First-principles data

compound  symmetry  method  permittivity at 633 nm (ε1)  permittivity at 633 nm (ε2)
Cu<sub>3</sub>Au<sub>4</sub>Ga  #51  DFT (r2SCAN)  -11  6.5